Task: estimate the DFT-r2SCAN result for SnInRbBr6 in P312, no. 149.
Answer: E_f -1.29 eV per atom

Task: estimate the PET-OMat-S (machine-learned potential) result for ScKSSe in P3m1, no. 156.
Answer: E_f -1.58 eV per atom

Task: estimate the AM05+SOC result for CuAgZr in P-6m2, no. 187.
Answer: E_f -0.10 eV per atom

Q: What does DFT-HSE06 give for Sr2Zn2GeSn in P-6m2, no. 187 (remark: doubtful: it includes the strain energy of another functional's geometry)?
A: The E_f is -0.55 eV per atom.

Q: What does OFR2 give for Au2RbCsTe2Se4 in C2, no. 5?
A: The E_f is -0.50 eV per atom.

Task: estimate the DFT-r2SCAN result for ZnAg2I4 in I-4, no. 82.
Answer: E_f -0.62 eV per atom

Q: What does DFT (LDA) give for Ge2Bi2Te3Se3 in Cm?
A: The E_f is -0.20 eV per atom.

Task: estimate the PET-OMAD-S (machine-learned potential) result for CuPt-ordered GaAs0.5Sb0.5.
Answer: E_f -0.19 eV per atom

Q: What does DFT-HSE06 give for AlAu2Zn in Cm, no. 8 (remark: doubtful: it includes the strain energy of another functional's geometry)?
A: The E_f is -0.30 eV per atom.

Task: estimate the DFT-HSE06 result for Nb2TiZrN2 in Pm, no. 6 (remark: doubtful: it includes the strain energy of another functional's geometry).
Answer: E_f -1.20 eV per atom

Q: What does DFT-PBEsol give for Zn6Ti3SiGe2 in C2/m, no. 12?
A: The E_f is -0.35 eV per atom.

Task: estimate the WC result for Nb5TaZr2O12 in P1, no. 1 (remark: doubtful: it includes the strain energy of another functional's geometry).
Answer: E_f -2.74 eV per atom

Task: estimate the DFT-PBEsol result for GaKGeBrCl5 in P1, no. 1.
Answer: E_f -1.22 eV per atom

Q: What does DFT-HSE06 give for ZnGe2O5 in C2/c, no. 15?
A: The E_f is -1.64 eV per atom.

Q: What does DFT-r2SCAN give for Zn2Be2Te3S in Pm, no. 6?
A: The E_f is -0.59 eV per atom.

Task: estimate the DFT-r2SCAN result for LiAg2SbS4 in I-4.
Answer: E_f -0.47 eV per atom

Task: estimate the PET-OMat-S (machine-learned potential) result for Ir2CaBP in I4mm, no. 107.
Answer: E_f -0.69 eV per atom

Task: estimate the optPBE-vdW result for Au4Mg2Se3S5 in P1, no. 1 (remark: doubtful: it includes the strain energy of another functional's geometry).
Answer: E_f -0.45 eV per atom

Task: estimate the DFT-PBEsol result for Li2GeO3 in Cmc2_1, no. 36.
Answer: E_f -2.05 eV per atom

Q: What does DFT-HSE06 give for MgHfIrTl in F-43m?
A: The E_f is -0.34 eV per atom.

Q: What does WC give for BiKO2 in C2/c, no. 15 (remark: doubtful: it includes the strain energy of another functional's geometry)?
A: The E_f is -1.36 eV per atom.

Task: estimate the DFT-HSE06 result for Li2Zn3Al in R-3m.
Answer: E_f -0.14 eV per atom

Q: What does PET-MAD-S 1.6 (machine-learned potential) give for Tl2AsBi in I-42d, no. 122?
A: The E_f is 0.12 eV per atom.

Task: estimate the PET-MAD-S 1.6 (machine-learned potential) result for BiTeF in P6_3mc, no. 186.
Answer: E_f -1.23 eV per atom

Task: estimate the DFT-HSE06 result for Al4ScY in F-43m, no. 216.
Answer: E_f -0.56 eV per atom

Q: What does DFT-r2SCAN give for Al5GaSbAs5 in P3m1, no. 156?
A: The E_f is -0.51 eV per atom.

Q: What does DFT-HSE06 give for PtTiNb6 in Pm-3, no. 200?
A: The E_f is -0.27 eV per atom.

Task: estimate the DFT-PBEsol result for Ga4In2As3Sb3 in P3m1, no. 156.
Answer: E_f -0.17 eV per atom

Q: What does SevenNet-l3i5 (machine-learned potential) give for Ga2MgSr in R3m, no. 160?
A: The E_f is -0.28 eV per atom.

Task: estimate the DFT-HSE06 result for AgPd3Ta2 in P4mm, no. 99 (remark: doubtful: it includes the strain energy of another functional's geometry).
Answer: E_f -0.32 eV per atom

Task: estimate the TM result for SnCd4Se3Te2 in R3m, no. 160 (remark: doubtful: it includes the strain energy of another functional's geometry).
Answer: E_f -0.40 eV per atom

Task: estimate the DFT-PBEsol result for Li3PS4 in P-43m, no. 215.
Answer: E_f -0.95 eV per atom